First-principles data

With GGA-PBEsol, we obtain for the Ga$_{2}$Ta$_{3}$(100) surface [P4/mbm] (3.4 Å slab) an average nearest-neighbor distance of 2.695 Å, a film thickness (nucleus to nucleus) of 2.536 Å and a minimum distance between any two atoms of 2.686 Å. Calculations on the (10-10) surface of InBi [P63/mmc] (10.8 Å film) with DFT-LDA (remark: doubtful: it includes the strain energy of another functional's geometry) yield an E$_{surf}$ of 0.46 J/m^2. With r²SCAN, we obtain for GaIn$_{5}$N$_{6}$ [P31m] a volume of 14.8 A^3/atom. Calculations on substitutional carbon on the nitrogen site (site 2 of 3) in HfN$_{3}$TiZr [C2] (site fraction 1/15) with r²SCAN yield an a-axis lattice constant of 5.487 Å, a unit-cell parameter b of 9.488 Å, a c-axis lattice parameter of 3.165 Å, a mean dopant-site bond length (CN = 6) of 2.210 Å and a volume change per atom of 0.551 %. With GGA-PBEsol, we obtain for AlCu$_{2}$InO$_{8}$Sn$_{2}$ [C2/m] a volume of 11.9 A^3/atom. With PBE+D3(BJ), we obtain for 4H-silver (remark: doubtful) an electronic density of states near the Fermi level (within about 0.4 eV) of 0.270 states/eV per atom. Calculations on Ga2AlP2As [P3m1] with PBE0@PBE yield a calculated E$_{gap}$ of 2.61 eV. Calculations on zinc blende cadmium sulfide [F$\bar{4}$3m] with r²SCAN yield a CBM effective mass of 0.15 m_0. Measurements on CdS (P63mc) find an electron mass of 0.2 m_e (300 K). Calculations on the Ge$_{2}$NiTi(100) surface [Pmn2$_{1}$] (3.9 Å slab) with r²SCAN yield an electronic density of states near the Fermi level (within about 0.2 eV) of 0.460 states/eV per atom. With DFT-LDA, we obtain for the silver chromium disulfide(11$\bar{2}$0) surface [R3m] (3.5 Å slab) a maximum local spin moment of 2.947 Bohr magnetons. Calculations on substitutional arsenic on the silicon site in LaMn$_{2}$Si$_{2}$ [I4/mmm] (site fraction 1/10) with PET-OMat-S (machine-learned potential) yield a substitution energy E$_{sub}$ of -0.43 eV. Calculations on substitutional cadmium on the aluminum site (site 5 of 6) in Al$_{2}$AsP [Cm] (Cd doping level: 16.7%) with PBEsol+D3 yield a calculated maximum gap around the Fermi energy of 0.787 eV and a calculated HOMO-LUMO energy gap ΔE$_{HL}$ of 0.000 eV.